DFT results

According to DFT (LDA), ordered Hf₀.₅Ti₀.₅N [P6̄m2] (-1% biaxial strain in the (11-20) plane) (remark: doubtful) has a mean carrier speed at the Fermi energy of 4.301 10⁵ m/s. At the DFT (LDA) level, B2 LuAu (+3% biaxial strain in the (001) plane) shows a mean carrier speed at the Fermi energy of 6.800 10⁵ m/s.